Simulation summary

Q: What does DFT (r2SCAN) give for V3BO (Cmcm)?
A: The volume is 9.9 Å³/atom.

Task: estimate the r2SCAN+rVV10 result for TiAg5S4 (P-1, No. 2).
Answer: formation energy -0.43 eV/atom